DFT results

- BSe in R-3m, at 3 GPa: r2SCAN+D3(BJ) m$_e$* 0.32 m₀